Within DFT (PBEsol), a CuYP2S6 monolayer isostructural with monolayer CuInP2S6 (antipolar state, polarization alternating row by row of cells, polar form's lattice parameters) (remark: not checked against measurements) is found to have a relative energy with respect to the polar structure of -48.4 meV per 10-atom cell.